* BaAg2F4 (Pnma): r2SCAN mass density 6.31 g/cm³, energy relative to competing phases 72 meV per atom, cohesive energy 4.00 eV/atom
* CsCl-type ScAu: r2SCAN mass density 10.37 g/cm³, energy relative to competing phases -51 meV per atom, cohesive energy 4.58 eV/atom, N(EF) 0.59 per eV per atom
* Ca6YMn(BO3)6 (P-1): r2SCAN+U mass density 3.33 g/cm³, energy relative to competing phases 37 meV per atom
* Sc2O2Se (P-3m1): r2SCAN mass density 4.66 g/cm³, energy relative to competing phases 11 meV per atom, cohesive energy 6.47 eV/atom